Simulation summary

r2SCAN+rVV10//rev-vdW-DF2 gives the reaction AlHF2* → AlF2* + H* on Ru(0001) (remark: this method puts whole depositions too far uphill) a reaction energy at infinite separation of the adsorbed species of 0.04 eV.